DFT results

Calculations on an unsupported 6-cation-layer ZrO2 (-111) slab cleaved from the monoclinic P21/c phase (each face with 2 H2O taken up, 2 Al-for-Zr substitution plus 1 O vacancy per 44 Å² cell, subsurface dopants in the second cation layer) with r2SCAN+rVV10 (remark: not checked against measurements) yield a mean CN_eff(Al) of 5.4, an average bond length d_avg at the Al site of 1.891 Å, a mean Al Bader charge of 2.52 e, a distance between the two closest Al atoms of 3.26 Å, a closest Al-to-O-vacancy distance of 2.38 Å and an average bond vector change in regions remote from the dopants of 0.08 Å.